| Compound | System | Functional | Remark | Result |
|---|---|---|---|---|
| the gas-phase reaction Zr(MeCp)2Me(OMe) + HF → Zr(MeCp)2F(OMe) + CH4 | - | transition-state theory on ωB97M(2)//PBE0-D3(BJ) | not checked against measurements; the reactants first form a complex; the barrier from the reactants' complex may be much higher | log10 of the reaction frequency per molecule (s⁻¹) in 100 Pa of co-reactant at 200 °C 1.7; log10 of the reaction frequency per molecule (s⁻¹) in 100 Pa of co-reactant at 300 °C 1.8; log10 of the reaction frequency per molecule (s⁻¹) in 100 Pa of co-reactant at 400 °C 1.9 |
| gas-phase reaction V(OEt)4 + H2O → V(OH)(OEt)3 + EtOH | - | transition-state theory on PBE0-D3(BJ) | not checked against measurements; the saddle lies below the separated products; the barrier from the reactants' complex may be much higher | log10 of the reaction frequency per molecule (s⁻¹) in 100 Pa of co-reactant at 200 °C -0.6; log10 of the reaction frequency per molecule (s⁻¹) in 100 Pa of co-reactant at 300 °C -0.3; log10 of the reaction frequency per molecule (s⁻¹) in 100 Pa of co-reactant at 400 °C 0.0 |
| the gas-phase reaction MoOBr4 + H2 → Mo(O)HBr3 + HBr | - | transition-state theory on r2SCAN-D4//PBE0-D3(BJ) | not checked against measurements | log10 of the reaction frequency per molecule (s⁻¹) in 100 Pa of co-reactant at 200 °C -8.5; log10 of the reaction frequency per molecule (s⁻¹) in 100 Pa of co-reactant at 300 °C -6.3; log10 of the reaction frequency per molecule (s⁻¹) in 100 Pa of co-reactant at 400 °C -4.8 |
| the gas-phase reaction GeEt4 + HF → GeEt3F + C2H6 | - | transition-state theory on CCSD(T)//PBE0-D3(BJ) | not checked against measurements; the barrier from the reactants' complex may be much higher | log10 of the reaction frequency per molecule (s⁻¹) in 100 Pa of co-reactant at 200 °C -14.5; log10 of the reaction frequency per molecule (s⁻¹) in 100 Pa of co-reactant at 300 °C -11.4; log10 of the reaction frequency per molecule (s⁻¹) in 100 Pa of co-reactant at 400 °C -9.1 |
| gas-phase reaction Zn(OtBu)2 + H2O → Zn(OH)(OtBu) + tBuOH | - | transition-state theory on ωB97M(2)//PBE0-D3(BJ) | not checked against measurements; the saddle lies below the separated products; the reactants first form a complex; the barrier from the reactants' complex may be much higher | log10 of the reaction frequency per molecule (s⁻¹) in 100 Pa of co-reactant at 200 °C 3.8; log10 of the reaction frequency per molecule (s⁻¹) in 100 Pa of co-reactant at 300 °C 3.5; log10 of the reaction frequency per molecule (s⁻¹) in 100 Pa of co-reactant at 400 °C 3.2 |
| gas-phase reaction GaMe2Cl + H2O → GaMeCl(OH) + CH4 | - | transition-state theory on PBE0-D3(BJ) | not checked against measurements; the barrier from the reactants' complex may be much higher | log10 of the reaction frequency per molecule (s⁻¹) in 100 Pa of co-reactant at 200 °C -3.4; log10 of the reaction frequency per molecule (s⁻¹) in 100 Pa of co-reactant at 300 °C -2.4; log10 of the reaction frequency per molecule (s⁻¹) in 100 Pa of co-reactant at 400 °C -1.6 |
| gas-phase reaction Ge(dmap)2 + H2O → Ge(OH)(dmap) + Hdmap | dmap: 1-dimethylamino-2-propoxo | transition-state theory on ωB97M-V//PBE0-D3(BJ) | not checked against measurements; the barrier from the reactants' complex may be much higher | log10 of the reaction frequency per molecule (s⁻¹) in 100 Pa of co-reactant at 200 °C -4.2; log10 of the reaction frequency per molecule (s⁻¹) in 100 Pa of co-reactant at 300 °C -3.1; log10 of the reaction frequency per molecule (s⁻¹) in 100 Pa of co-reactant at 400 °C -2.3 |
| gas-phase reaction Ti(NMe2)4 + HF → TiF(NMe2)3 + HNMe2 | - | transition-state theory on PBE0-D3(BJ) | not checked against measurements; the reactants first form a complex; the barrier from the reactants' complex may be much higher; at the collision or kT/h limit | log10 of the reaction frequency per molecule (s⁻¹) in 100 Pa of co-reactant at 200 °C 6.9 |
| gas-phase reaction SiH3(NSi2H6) + NH3 → SiH3(NH2) + disilazane | NSi2H6: disilylamido | transition-state theory on r2SCAN-D4//PBE0-D3(BJ) | not checked against measurements; the barrier from the reactants' complex may be much higher | log10 of the reaction frequency per molecule (s⁻¹) in 100 Pa of co-reactant at 200 °C -9.7; log10 of the reaction frequency per molecule (s⁻¹) in 100 Pa of co-reactant at 300 °C -7.6; log10 of the reaction frequency per molecule (s⁻¹) in 100 Pa of co-reactant at 400 °C -6.1 |
| gas-phase reaction Al(acac)3 + NH3 → Al(NH2)(acac)2 + Hacac | acac: acetylacetonato | transition-state theory on r2SCAN-D4//ωB97M-V | not checked against measurements; the saddle lies below the separated products; the barrier from the reactants' complex may be much higher | log10 of the reaction frequency per molecule (s⁻¹) in 100 Pa of co-reactant at 200 °C -12.1; log10 of the reaction frequency per molecule (s⁻¹) in 100 Pa of co-reactant at 300 °C -9.5; log10 of the reaction frequency per molecule (s⁻¹) in 100 Pa of co-reactant at 400 °C -7.7 |
| gas-phase reaction Ga(hfac)3 + H2O → Ga(OH)(hfac)2 + Hhfac | hfac: hexafluoroacetylacetonato | transition-state theory on PBE0-D3(BJ) | not checked against measurements; the saddle lies below the separated products; the barrier from the reactants' complex may be much higher | log10 of the reaction frequency per molecule (s⁻¹) in 100 Pa of co-reactant at 200 °C -5.8; log10 of the reaction frequency per molecule (s⁻¹) in 100 Pa of co-reactant at 300 °C -4.4; log10 of the reaction frequency per molecule (s⁻¹) in 100 Pa of co-reactant at 400 °C -3.5 |
| the gas-phase reaction WCl5 + SiH4 → WHCl4 + SiH3Cl | - | transition-state theory on PBE0-D3(BJ) | not checked against measurements; spin-orbit coupling is treated only roughly | log10 of the reaction frequency per molecule (s⁻¹) in 100 Pa of co-reactant at 200 °C -3.2; log10 of the reaction frequency per molecule (s⁻¹) in 100 Pa of co-reactant at 300 °C -2.1; log10 of the reaction frequency per molecule (s⁻¹) in 100 Pa of co-reactant at 400 °C -1.3 |
| the gas-phase reaction MoF5 + SiH4 → MoHF4 + SiH3F | - | transition-state theory on ωB97M(2)//PBE0-D3(BJ) | not checked against measurements | log10 of the reaction frequency per molecule (s⁻¹) in 100 Pa of co-reactant at 200 °C -3.2; log10 of the reaction frequency per molecule (s⁻¹) in 100 Pa of co-reactant at 300 °C -2.2; log10 of the reaction frequency per molecule (s⁻¹) in 100 Pa of co-reactant at 400 °C -1.5 |
| gas-phase reaction SiH2Me2 + NH3 → SiH2Me(NH2) + CH4 | - | transition-state theory on ωB97M-V//PBE0-D3(BJ) | not checked against measurements; the barrier from the reactants' complex may be much higher | log10 of the reaction frequency per molecule (s⁻¹) in 100 Pa of co-reactant at 200 °C -19.9; log10 of the reaction frequency per molecule (s⁻¹) in 100 Pa of co-reactant at 300 °C -15.9; log10 of the reaction frequency per molecule (s⁻¹) in 100 Pa of co-reactant at 400 °C -13.0 |
| gas-phase reaction IrH(PF3)4 + NH3 → Ir(NH2)(PF3)4 + H2 | - | transition-state theory on PBE0-D3(BJ) | not checked against measurements; a lower saddle may have been missed; the barrier from the reactants' complex may be much higher | log10 of the reaction frequency per molecule (s⁻¹) in 100 Pa of co-reactant at 200 °C -32.1; log10 of the reaction frequency per molecule (s⁻¹) in 100 Pa of co-reactant at 300 °C -25.7; log10 of the reaction frequency per molecule (s⁻¹) in 100 Pa of co-reactant at 400 °C -21.3 |
| the gas-phase reaction Sn(NMe2)4 + NH3 → Sn(NH2)(NMe2)3 + HNMe2 | - | transition-state theory on ωB97M-V//PBE0-D3(BJ) | not checked against measurements; the barrier from the reactants' complex may be much higher | log10 of the reaction frequency per molecule (s⁻¹) in 100 Pa of co-reactant at 200 °C -1.8; log10 of the reaction frequency per molecule (s⁻¹) in 100 Pa of co-reactant at 300 °C -1.0; log10 of the reaction frequency per molecule (s⁻¹) in 100 Pa of co-reactant at 400 °C -0.3 |